[r²SCAN+rVV10] a free-standing (001) film of 6 cation layers cut from monoclinic (P21/c) ZrO2, with 2 NH3 taken up on each face per 27 Å² cell (remark: the same calculation in HSE06 missed its lab check; sensitive to the arrangement of H; the k-mesh can miss a band edge): average bulk-referenced IP of the two surfaces = 4.66 eV
[HSE06 on r²SCAN+rVV10 geometries] substrate-free HfO2 film with a thickness of 8 cation layers, cut parallel to the (001) plane of the polar Pca21 crystal, c as the polar axis, unpassivated, surface polarity assigned as cleaved (remark: not checked against measurements; the film left that phase as it relaxed, and what it became depends on the search; the k-mesh can miss a band edge): IE (positive polar face) = 8.13 eV, ionization potential of the negatively polarized surface = 8.13 eV, P+ surface electron affinity = 2.83 eV, electron affinity E_vac − E_C on the side with negative bound polarization charge = 2.83 eV, theoretical band gap E_g (counting any surface states) = 5.30 eV
[one-shot HSE06 on r²SCAN+rVV10 orbitals and geometries] (001)-oriented freestanding β-Ga2O3 (C2/m) film 6 cation layers thick, 2×1 slab with H2O adsorbed on both sides, 1 per 37 Å² on each, indexed to a 12.2 × 3.0 × 5.8 Å cell (remark: not checked against measurements; sensitive to the arrangement of H; the k-mesh can miss a band edge): E_vac − E_VBM averaged over both surfaces = 7.60 eV, electron affinity χ (two-surface average) = 3.80 eV, theoretical band gap E_g (counting any surface states) = 3.80 eV
[r²SCAN+rVV10] a free-standing (111) film of 5 cation layers cut from monoclinic (P21/c) Hf0.5Zr0.5O2, Hf and Zr in alternate planes, with 2 × (O replaced by 2 F) on each face per 49 Å² cell (remark: the same calculation in HSE06 missed its lab check; the k-mesh can miss a band edge): E_vac − E_VBM(bulk) on the side with the higher vacuum level = 8.52 eV, E_vac − E_VBM(bulk) on the side with the lower vacuum level = 8.46 eV
[r²SCAN+rVV10] free-standing slab model of the anatase (I41/amd) TiO2 (110) surface containing 12 cation layers, 1 H2O(ads) per side per cell, cell area 25 Å² (remark: the same calculation in HSE06 missed its lab check; sensitive to the arrangement of H; the k-mesh can miss a band edge): average bulk-referenced IP of the two surfaces = 7.86 eV